Calculated properties

non-crystalline InGaZnO4 formed by cooling at 3 kelvin per picosecond, In atom (bonded to 6 O; to 7 O without the defect; 2.69 Å from the defect) at an O vacancy (charge +2; the missing O was bonded to 2 In and 1 Ga; nearest metals In at 2.0 Å, Ga at 2.1 Å, Ga at 2.5 Å, In at 2.7 Å and Ga at 3.3 Å) by LAK on r2SCAN geometries (remark: such values missed their lab check, which had only other elements; a learned potential made the glass) => ¹¹⁵In nuclear quadrupole coupling constant (C_Q) -199 MHz
the aqueous cleavage of the Al-As bond of AlCl2(H2O)-AsH2 (a cluster model of AlAs) by HCl, 3 further explicit waters, etchant at 1 mol/L, its parts already together, a path on which the metal first binds the new group by PBE0-D3(BJ)/SMD//B3LYP-D4 (remark: this method missed its lab check; includes the metal's uptake of water; the metal may hold too few waters) => reactant-complex free energy at 25 °C, referenced to the free reactants -3.7 kJ/mol, Gibbs free energy change from the isolated reactants to the first transition state, which involves hydrogen transfer, at 25 °C 10.5 kJ/mol, ΔG_rel of the first intermediate vs. separated reactants, bond still intact, metal without any new group except water, 25 °C -69.2 kJ/mol, ΔG of TS2 vs. separated reactants (Al–Cl formation, 25 °C) -23.0 kJ/mol, Gibbs free energy change at 25 °C from the separated reactants to the second intermediate, with the bond intact and a new non-water ligand on the metal center -50.4 kJ/mol, relative Gibbs energy of the post-reaction complex (25 °C, separated reactants as zero) -78.4 kJ/mol